Calculations on WN$_{2}$ (space group P$\bar{6}$m2) with DFT (r2SCAN) yield a magnetic moment per atom of 0.00 μB/atom. Experimentally, YB4 (P4/mbm) has a Young's modulus of 350 GPa. With DFT (r2SCAN), we obtain for YB$_{4}$ (space group P4/mbm) a shear modulus of 149 GPa and a Young's modulus of elasticity of 352 GPa.